{"compound": "bare α-Al₂O₃(0001) slab", "system": "ordered monolayer of the phosphonic acid C11H23O3P (R-PO(OH)2 → RPO3H* + H*, R = undec-10-enyl, H* on a surface anion), Γ = 2.56 molecules nm⁻², 1/cell", "method": "BEEF-vdW on rev-vdW-DF2 geometries", "remark": "this kind of calculation missed its lab check; such changes were mostly too negative; protons moved, so the layer isn't quite the equation's product; includes a rearrangement of the surface", "change in work function on coating (the step in the vacuum level, with no band bending) [eV]": -0.20}
{"compound": "H-capped Si(111) (every first-layer Si bearing a single H)", "system": "ordered monolayer of the alkyne C10H18 (Si-H* + R-C≡CH → Si-CH=CHR*, R = octyl), Γ = 5.21 molecules nm⁻², 2/cell", "method": "BEEF-vdW on rev-vdW-DF2 geometries", "remark": "this kind of calculation missed its lab check; such changes were mostly too negative", "change in work function on coating (the step in the vacuum level, with no band bending) [eV]": -1.15}
{"compound": "pristine (111) facet of Rh", "system": "ordered monolayer of the thiol C12H26S (R-SH → RS* + ½ H2, R = dodecyl), Γ = 4.6 molecules nm⁻², 2/cell", "method": "rev-vdW-DF2", "remark": "this kind of calculation missed its lab check; such changes were mostly too negative", "change in work function on coating [eV]": -1.73}
{"compound": "unmodified HfO₂(1̄11) in the monoclinic phase", "system": "ordered monolayer of the thiol C11H22S (R-SH → RS* + H*, R = undec-10-enyl, H* on a surface anion), Γ = 4.58 molecules nm⁻², 2/cell", "method": "r2SCAN+rVV10 on rev-vdW-DF2 geometries", "remark": "this kind of calculation missed its lab check; such changes were mostly too negative; protons moved, so the layer isn't quite the equation's product", "change in work function on coating (the step in the vacuum level, with no band bending) [eV]": -0.41}
{"compound": "pristine (110) facet of Mo", "system": "ordered monolayer of the phosphonic acid C11H25O3P (R-PO(OH)2 → RPO3H* + ½ H2, R = undecyl), Γ = 4.77 molecules nm⁻², 1/cell", "method": "optB88-vdW on rev-vdW-DF2 geometries", "remark": "this kind of calculation missed its lab check; such changes were mostly too negative; noisy by about 0.05 eV", "change in work function on coating [eV]": -2.66}
{"compound": "unmodified ZrO₂(1̄11) in the monoclinic phase", "system": "ordered monolayer of the phosphonic acid C2H7O3P (R-PO(OH)2 → RPO3H* + H*, R = ethyl, H* on a surface anion), Γ = 2.25 molecules nm⁻², 1/cell", "method": "rev-vdW-DF2", "remark": "this kind of calculation missed its lab check; such changes were mostly too negative; protons moved, so the layer isn't quite the equation's product", "change in work function on coating (the step in the vacuum level, with no band bending) [eV]": -1.19}
{"compound": "pristine anatase TiO₂(101)", "system": "ordered monolayer of the amine C18H39N (R-NH2 → RNH2*, R = octadecyl), Γ = 3.45 molecules nm⁻², 2/cell", "method": "BEEF-vdW on rev-vdW-DF2 geometries", "remark": "this kind of calculation missed its lab check; such changes were mostly too negative", "change in work function on coating (the step in the vacuum level, with no band bending) [eV]": -2.17}
{"compound": "pristine (100) facet of Cu", "system": "ordered monolayer of the thiol C8H18S (R-SH → RS* + ½ H2, R = octyl), Γ = 4.51 molecules nm⁻², 2/cell", "method": "BEEF-vdW on rev-vdW-DF2 geometries", "remark": "this kind of calculation missed its lab check; without the metal adatoms that real thiolates bind; such changes were mostly too negative", "change in work function on coating [eV]": -1.76}
{"compound": "bare rutile SnO2(110)", "system": "ordered monolayer of the thiol C4H10S (R-SH → RS* + H*, R = butyl, H* on a surface anion), 3.11 molecules per nm², 2 per cell", "method": "BEEF-vdW on rev-vdW-DF2 geometries", "remark": "this kind of calculation missed its lab check; sensitive to the slab's thickness; such changes were mostly too negative", "change in work function on coating (the step in the vacuum level, with no band bending) [eV]": -1.30}
{"compound": "pristine (110) facet of W", "system": "ordered monolayer of the carboxylic acid C3H6O2 (R-COOH → RCOO* + ½ H2, R = ethyl), Γ = 3.54 molecules nm⁻², 1/cell", "method": "rev-vdW-DF2", "remark": "this kind of calculation missed its lab check; such changes were mostly too negative; a carboxylate has bent over, and binds through its carbon too", "change in work function on coating [eV]": -1.37}
{"compound": "bare wurtzite ZnO(10-10)", "system": "ordered monolayer of the phosphonic acid C8H19O3P (R-PO(OH)2 → RPO3H* + H*, R = octyl, H* on a surface anion), Γ = 2.39 molecules nm⁻², 2/cell", "method": "optB88-vdW on rev-vdW-DF2 geometries", "remark": "this kind of calculation missed its lab check; such changes were mostly too negative; protons moved, so the layer isn't quite the equation's product", "change in work function on coating (the step in the vacuum level, with no band bending) [eV]": -0.11}
{"compound": "unfunctionalized Cu₂O(111)", "system": "ordered monolayer of the phosphonic acid C11H25O3P (R-PO(OH)2 → RPO3H* + H*, R = undecyl, H* on a surface anion), Γ = 3.23 molecules nm⁻², 1/cell", "method": "rev-vdW-DF2", "remark": "this kind of calculation missed its lab check; such changes were mostly too negative; a non-stoichiometric surface may be more stable; includes a rearrangement of the surface", "change in work function on coating (the step in the vacuum level, with no band bending) [eV]": -0.85}
{"compound": "bare TiN(100)", "system": "ordered monolayer of the phosphonic acid C10H6F17O3P (R-PO(OH)2 → RPO3H* + ½ H2, R = 1H,1H,2H,2H-perfluorodecyl), 2.8 molecules per nm², 1 per cell", "method": "r2SCAN+rVV10 on rev-vdW-DF2 geometries", "remark": "this kind of calculation missed its lab check; such changes were mostly too negative", "change in work function on coating [eV]": 1.09}
{"compound": "pristine (111) facet of Ir", "system": "ordered monolayer of the carboxylic acid C19H38O2 (R-COOH → RCOO* + ½ H2, R = octadecyl), Γ = 4.49 molecules nm⁻², 2/cell", "method": "optB88-vdW on rev-vdW-DF2 geometries", "remark": "this kind of calculation missed its lab check; such changes were mostly too negative; noisy by about 0.05 eV", "change in work function on coating [eV]": -1.97}
{"compound": "unmodified WO₃(001) in the monoclinic phase", "system": "ordered monolayer of the phosphonic acid C11H25O4P (R-PO(OH)2 → RPO3H* + H*, R = 11-hydroxyundecyl, H* on a surface anion), Γ = 1.84 molecules nm⁻², 1/cell", "method": "r2SCAN+rVV10 on rev-vdW-DF2 geometries", "remark": "this kind of calculation missed its lab check; such changes were mostly too negative; protons moved, so the layer isn't quite the equation's product", "change in work function on coating (the step in the vacuum level, with no band bending) [eV]": -0.71}
{"compound": "pristine (0001) facet of Co", "system": "ordered monolayer of the amine C4H11N (R-NH2 → RNH2*, R = butyl), Γ = 4.76 molecules nm⁻², 1/cell", "method": "optB88-vdW on rev-vdW-DF2 geometries", "remark": "this kind of calculation missed its lab check; such changes were mostly too negative; noisy by about 0.05 eV", "change in work function on coating [eV]": -2.98}